Formula  Space group  Functional  E$_{f}$ [eV atom⁻¹]
Bi3 Cr1 Se6  No. 11  r2SCAN+rVV10  -0.5